Calculated properties

HSE06 predicts that orthorhombic MgCdCu2O4 [Cmmm] (remark: doubtful: it includes the strain energy of another functional's geometry) has an energy of mixing ΔE_mix (reference states: MgCd3O4 and MgCu3O4, both in space group Cmmm) of 240.7 meV atom⁻¹.